DFT results

ordered AlTe0.25Se0.5S0.25 (No. 156) was studied in LDA, where its calculated smallest direct gap equals 1.194 eV.
Within PBEsol, ordered Sn0.5Si0.5Pb2 (No. 156) is found to have a density of states within about 0.4 eV of the Fermi level of 0.283 states/eV per atom.
Within PBE, SrEuAl8 (No. 65) is found to have a largest spin moment on one atom of 6.549 μB.
ordered GaTe0.5Se0.5 (No. 187) (pressure: 4 GPa) was studied in PET-OMat-S+D3(BJ) (machine-learned potential) (remark: without LO-TO splitting), where its highest zone-center phonon frequency equals 310 cm-1.
Within PBEsol, WAs (No. 109) is found to have a bulk modulus of 222 GPa.
CdAl2CSi (No. 156) (pressure: 3 GPa) was studied in r2SCAN, where its volume equals 17 Å³/atom.
Within PBEsol, TaC (No. 186) is found to have a density of states within about 0.4 eV of the Fermi level of 0.370 states/eV per atom.
Within PBEsol, GeSiN2O (No. 8) is found to have a formation energy of -1.1 eV/atom.
ordered Sn0.25Si0.75O2 (No. 12) ((100)-plane biaxial strain: +1%, cell clamped out of plane) was studied in HSE06@PBE, where its calculated smallest direct gap equals 5.166 eV.
Within PBE, CsNaCl2 (R-3m) is found to have a calculated band gap of 4.6 eV.
Within PBE, ordered In0.5Ga0.25Al0.25N (No. 6) is found to have a shortest distance from N to its first shell of neighbours of 1.900 Å and a longest distance from N to its first shell of neighbours of 2.205 Å.
LuGaPAs (No. 25) (under biaxial strain of +0.8% in the (010) plane) was studied in PET-OMat-S (machine-learned potential) (remark: without LO-TO splitting), where its highest zone-center phonon frequency equals 296 cm-1.
PbB2SnO6 (No. 148) was studied in PBEsol, where its mean electron effective mass equals 0.51 m_e.
PbCaZr2O6 (I-42m) was studied in MACE-MPA-0 (machine-learned potential) (remark: without LO-TO splitting), where its highest zone-center phonon frequency equals 763 cm-1.
YInGaN3 (No. 12) (pressure: 3 GPa) was studied in PBEsol, where its lattice constant a equals 14.10 Å, its lattice constant b equals 3.295 Å, its lattice constant c equals 6.450 Å, its density equals 7.213 g/cm³, its mean distance to the nearest neighbour equals 2.176 Å and its shortest distance from N to its first shell of neighbours equals 2.130 Å.
Within r2SCAN, Ru2CoNiSi8 (Cm) (-2% uniaxial strain along [001]) is found to have a volume of 13 Å³/atom.